Calculated properties

1. near-interface Ge vacancy in Al2O3/Ge(001), 3.3 Å into the Ge from interface 1, the upper (001) face of Ge against Al2O3, at a site bonded to 4 Ge: HSE06 hybrid DFT (remark: one site in one model) net spin moment (charge state -4) 0.00 μB, shortest distance across the vacancy, Ge-Ge (charge state -4) 3.18 Å
2. α-cristobalite SiO2(101) with 4.9 single silanols per nm², band of the umbrella of CH3 bonded to C (2 modes per cell) at the reacting site after the step O-H* + Hf(MeCp)2Me(OMe) → O-Hf(MeCp)2Me* + MeOH, 1.6 nm² cell: DFT (PBEsol) (remark: such values missed their lab check in r2SCAN+rVV10; the product may have lower forms) harmonic wavenumber (intensity-weighted mean) 1344 cm-1
3. wurtzite GaN, pair made of Ca substituting for Ga and Li substituting for Ga, charge -2, spin 1/2, about Cs symmetry, nucleus: N with 4 Ga at 1.93 to 1.97 Å, 2.91 Å from the atom with the most spin, mean of 2 alike: HSE06 hybrid DFT principal ¹⁴N hyperfine value (smallest in size) 1.68 MHz, principal ¹⁴N hyperfine value (middle in size) 1.70 MHz, principal ¹⁴N hyperfine value (largest in size) 7.03 MHz, core-polarization part of the isotropic ¹⁴N hyperfine coupling -1.62 MHz
4. dissociation of adsorbed Al(C2H5)3I into adsorbed Al(C2H5)2I and C2H5 on the (101) surface of θ-CuAl2, Al/Cu-terminated: optB88-vdW//rev-vdW-DF2 (remark: this method puts whole depositions too far uphill; a bond is so stretched that an adsorbate may be little more than its pieces) reaction energy (each species adsorbed separately) -0.74 eV